Crystal, Symmetry, System, Functional, Result
FeNbTe4, Pm, ε_biax = +3% in the (001) plane, rev-vdW-DF2, density of electronic states g(E) within roughly 0.4 eV on either side of the Fermi level 0.732 states/eV per atom; average of the two in-plane principal stresses (tension taken as positive) 2.967 GPa
Ge3Si3N8, Cc, "under biaxial strain of +2% in the (100) plane, other dimensions fixed", DFT-PBE, electron effective mass 0.34 mₑ
GaAlAsSb, P3m1, "+2% biaxial strain in the (0001) plane, other dimensions held", HSE06@PBE, theoretical smallest valence-to-conduction band gap at the same k-point 0.685 eV
Pt2SSeTe2, Pm, ε_biax = +1% in the (001) plane, r²SCAN+rVV10, mean atomic volume 22.2 Å³ per atom